DFT results

LDA gives the point defect Mg(Pb) in PbSe2 (I4/mcm, #140) (1 out of 8) (remark: doubtful: it includes the strain energy of another functional's geometry) a substitution energy of -1.05 eV.